Simulation summary

BaIr2P2 (space group C2/c) was studied in r2SCAN, where its average Ba Bader charge equals 1.33 e, its average Ir Bader charge equals -0.52 e and its average P Bader charge equals -0.15 e.
Within r2SCAN+U, Mg3Ti4(PO4)6 (space group P-1) is found to have an average Mg Bader charge of 1.79 e, an average Ti Bader charge of 2.14 e, an average P Bader charge of 3.90 e and an average O Bader charge of -1.55 e.
LaIrGa2 (space group P2_1/m) was studied in r2SCAN, where its average La Bader charge equals 1.48 e, its average Ir Bader charge equals -1.56 e and its average Ga Bader charge equals 0.04 e.
Within r2SCAN, Sr2CaSbO6 (space group P21/c) is found to have an average Sr Bader charge of 1.63 e, an average Ca Bader charge of 1.58 e, an average Sb Bader charge of 3.05 e and an average O Bader charge of -1.32 e.
Within r2SCAN, ordered AgIn0.5Ga0.5S2 (space group I-4) is found to have an average Ag Bader charge of 0.44 e, an average In Bader charge of 1.35 e, an average Ga Bader charge of 1.33 e and an average S Bader charge of -0.89 e.
Within r2SCAN+rVV10, NaInZrBr6 (space group P-31c) is found to have an average Na Bader charge of 0.87 e, an average In Bader charge of 0.80 e, an average Zr Bader charge of 2.27 e and an average Br Bader charge of -0.66 e.
Within r2SCAN, Ce4CS3 (space group P2/c) is found to have an average Ce Bader charge of 1.61 e, an average C Bader charge of -2.07 e and an average S Bader charge of -1.46 e.
Within r2SCAN, VRuAs (space group F-43m) is found to have an average V Bader charge of 1.18 e, an average Ru Bader charge of -0.73 e and an average As Bader charge of -0.46 e.
Within r2SCAN, Fe5Co2 (space group R-3m) is found to have an average Fe Bader charge of 0.11 e and an average Co Bader charge of -0.27 e.
Within r2SCAN, Ba2Pd3GaSn4 (space group P-4m2) is found to have an average Ba Bader charge of 1.27 e, an average Pd Bader charge of -0.85 e, an average Ga Bader charge of -0.15 e and an average Sn Bader charge of 0.04 e.
PdSiF6 (space group R-3) was studied in r2SCAN, where its average Pd Bader charge equals 1.44 e, its average Si Bader charge equals 3.42 e and its average F Bader charge equals -0.81 e.
FeNi12Si3 (space group P4/mmm) was studied in r2SCAN, where its average Fe Bader charge equals 0.55 e, its average Ni Bader charge equals -0.15 e and its average Si Bader charge equals 0.43 e.
Bi3MnS6 (space group P2_1/m) was studied in r2SCAN, where its average Bi Bader charge equals 1.33 e, its average Mn Bader charge equals 1.34 e and its average S Bader charge equals -0.89 e.
Sr2InGa4Al3 (space group P-4m2) was studied in r2SCAN, where its average Sr Bader charge equals 1.37 e, its average In Bader charge equals -0.16 e, its average Ga Bader charge equals -1.27 e and its average Al Bader charge equals 0.83 e.
Within r2SCAN+rVV10, RbTe2F9 (space group P-1) is found to have an average Rb Bader charge of 0.94 e, an average Te Bader charge of 2.79 e and an average F Bader charge of -0.72 e.
Within r2SCAN, HfRu2RhB (space group P4/mmm) is found to have an average Hf Bader charge of 1.83 e, an average Ru Bader charge of -0.50 e, an average Rh Bader charge of -0.67 e and an average B Bader charge of -0.16 e.
Within r2SCAN+U, BaTm2CuO5 (space group Pnma) is found to have an average Ba Bader charge of 1.54 e, an average Tm Bader charge of 2.16 e, an average Cu Bader charge of 1.07 e and an average O Bader charge of -1.39 e.
K2MnHf3S8 (space group R3m) was studied in r2SCAN+rVV10, where its average K Bader charge equals 0.84 e, its average Mn Bader charge equals 1.29 e, its average Hf Bader charge equals 2.27 e and its average S Bader charge equals -1.22 e.
C32H16Cl2N8Sn (space group P-1) was studied in r2SCAN+rVV10, where its average Sn Bader charge equals 2.39 e, its average C Bader charge equals 0.27 e, its average N Bader charge equals -1.35 e, its average H Bader charge equals 0.07 e and its average Cl Bader charge equals -0.68 e.
Within r2SCAN, Pd4Si (space group Cmmm) is found to have an average Pd Bader charge of -0.28 e and an average Si Bader charge of 1.11 e.
Within r2SCAN, MoFeAs2 (space group Pmc2_1) is found to have an average Mo Bader charge of 0.71 e, an average Fe Bader charge of 0.50 e and an average As Bader charge of -0.60 e.
Pd4PtBi2 (space group C2/m) was studied in r2SCAN, where its average Pd Bader charge equals -0.19 e, its average Pt Bader charge equals -0.56 e and its average Bi Bader charge equals 0.66 e.
LaIrSn5 (space group P4/mmm) was studied in r2SCAN, where its average La Bader charge equals 1.39 e, its average Ir Bader charge equals -1.24 e and its average Sn Bader charge equals -0.03 e.
Within r2SCAN, PrZr3F15 (space group R3m) is found to have an average Pr Bader charge of 2.49 e, an average Zr Bader charge of 2.92 e and an average F Bader charge of -0.75 e.
Within r2SCAN, Ba2ZnSn (space group P2_1/m) is found to have an average Ba Bader charge of 1.16 e, an average Zn Bader charge of -0.74 e and an average Sn Bader charge of -1.58 e.
Within r2SCAN, MgZn2Ga2 (space group I4/mmm) is found to have an average Mg Bader charge of 1.58 e, an average Zn Bader charge of -0.03 e and an average Ga Bader charge of -0.75 e.
C10H18N4O2 (space group P2_12_12) was studied in r2SCAN+rVV10, where its average C Bader charge equals 0.44 e, its average H Bader charge equals 0.12 e, its average O Bader charge equals -1.25 e and its average N Bader charge equals -1.02 e.
ScMnRuAl (space group F-43m) was studied in r2SCAN, where its average Sc Bader charge equals 1.43 e, its average Mn Bader charge equals -0.23 e, its average Ru Bader charge equals -2.26 e and its average Al Bader charge equals 1.06 e.
Within r2SCAN+U, Li2Fe2Si4O11 (space group P-1) is found to have an average Li Bader charge of 0.91 e, an average Fe Bader charge of 1.51 e, an average Si Bader charge of 3.33 e and an average O Bader charge of -1.65 e.
MgZn6Al2 (space group Immm) was studied in r2SCAN, where its average Mg Bader charge equals 1.58 e, its average Zn Bader charge equals -0.57 e and its average Al Bader charge equals 0.93 e.
SrLaMnRuO6 (space group Pc) was studied in r2SCAN+U, where its average Sr Bader charge equals 1.62 e, its average La Bader charge equals 2.16 e, its average Mn Bader charge equals 1.62 e, its average Ru Bader charge equals 2.03 e and its average O Bader charge equals -1.24 e.
Within r2SCAN, HfAg2Zn9 (space group R-3m) is found to have an average Hf Bader charge of 1.44 e, an average Ag Bader charge of -0.15 e and an average Zn Bader charge of -0.13 e.